AuK2NaO2 (space group #72) was studied in DFT-r2SCAN, where its net magnetization equals 0.00 Bohr magnetons per atom. AgB2O6Ta (space group #148) was studied in DFT-r2SCAN, where its net magnetization equals 0.00 Bohr magnetons per atom. H6Th2Zr (space group #139) was studied in r2SCAN+rVV10, where its net magnetization equals 0.00 Bohr magnetons per atom. Cl3FeI3Zr (space group #146) was studied in r2SCAN+rVV10, where its net magnetization equals 0.00 Bohr magnetons per atom.